Calculated properties

GFN1-xTB (tight binding) gives GeC in No. 187 ((0001) in-plane biaxial strain of -3%, no out-of-plane cell relaxation) a lowest optical phonon at the zone centre (negative if imaginary) of 92.17 cm⁻¹.